Calculated properties

At the HSE level, an oxygen interstitial paired with a niobium-for-hafnium substitution (O_i–Nb_Hf) in monoclinic HfO2 [#14] (remark: Nb_Hf–O_i(+1) is lower with its parts further apart) shows a magnetic moment (q = +1) of 0 Bohr magnetons.
At the HSE level, a calcium-for-lanthanum substitution paired with a calcium-for-lanthanum substitution (CaLa–CaLa) in rhombohedral LaAlO3 (remark: the host may rearrange around Ca_La–Ca_La(0)) shows a magnetic moment (q = 0) of 0 Bohr magnetons.
At the HSE level, P on C's site next to P on C's site in C [Fd-3m] shows a magnetic moment (q = +2) of 0 Bohr magnetons.
According to HSE, a strontium-for-zirconium substitution paired with a nitrogen-for-oxygen substitution (SrZr–NO) in monoclinic ZrO2 (remark: N_O–Sr_Zr(0) is lower with its parts further apart) has a magnetic moment (q = 0) of 1 Bohr magnetons.
At the HSE level, a vacancy of Ge next to a vacancy of Ge in diamond-cubic Ge [Fd-3m] shows a magnetic moment (q = -3) of 1 Bohr magnetons and a magnetic moment (q = -4) of 0 Bohr magnetons.
At the HSE level, an oxygen monovacancy paired with a zirconium-for-gallium substitution (VO–ZrGa) in β-Ga2O3 [#12] (remark: Zr_Ga–v_O(+3) is lower with its parts further apart) shows a magnetic moment (q = +3) of 0 Bohr magnetons.
At the HSE level, a nitrogen-for-oxygen substitution paired with a fluorine-for-oxygen substitution (NO–FO) in low quartz (SiO2) (remark: F_O–N_O(0) is lower with its parts further apart) shows a magnetic moment (q = 0) of 0 Bohr magnetons.